Simulation summary

r2SCAN+D4 gives the (11-20) facet of α-lithium aluminium oxide (5.6 Å thick) an ionization energy of 6.19 eV.
r2SCAN+D3(BJ) predicts that a sheet of tolbachite (CuCl2) in C2/m (3 layers) has an ionization energy of 7.09 eV.